DFT results

(OH + H)/Ge(100)-(2×1) with one pair on every dimer and all pairs oriented alike along the row, band of the bend of OH bonded to Ge (mixed with the rock of CH3 bonded to N; one mode per cell) at the reacting site after the step O-H* + Hf(NMe2)4 → O-Hf(NMe2)3* + HNMe2, simulation cell of 1.3 nm² / r²SCAN+rVV10 (remark: the product may have lower forms) / harmonic wavenumber: 1132 cm-1
β-Si3N4(0001) with 6.0 Si-H and 6.0 NH per nm², band of the bend of SiH bonded to three N (the lower in wavenumber of 2 such; 15 modes per cell), 1.5 nm² cell / r²SCAN+rVV10 (remark: such values missed their lab check in r2SCAN+rVV10) / harmonic wavenumber (intensity-weighted mean): 856 cm-1 / harmonic wavenumber with D in place of H: 648 cm-1
gaseous SiFCl2⁺, singlet, cation of: dichlorofluorosilyl radical / ωB97X-D3(BJ) / harmonic wavenumber (mode 1 of 6 in ascending order): 193 cm-1 / harmonic wavenumber (mode 2 of 6 in ascending order): 264 cm-1 / harmonic wavenumber (mode 3 of 6 in ascending order): 281 cm-1 / harmonic wavenumber (mode 4 of 6 in ascending order): 543 cm-1 / harmonic wavenumber (mode 5 of 6 in ascending order): 807 cm-1 / harmonic wavenumber (mode 6 of 6 in ascending order): 1072 cm-1
hydroxylated (010) face of β-phase Ga₂O₃ with singly coordinated OH at 5.8 nm⁻² and bridging OH at 5.8 nm⁻², band of the bend of OH bonded to Ga (mixed with the bend of OH bonded to two Ga; the 3rd highest in wavenumber of 4 such; one mode per cell), simulation cell of 1.4 nm² / DFT-PBEsol (remark: such values missed their lab check in r2SCAN+rVV10) / harmonic wavenumber: 912 cm-1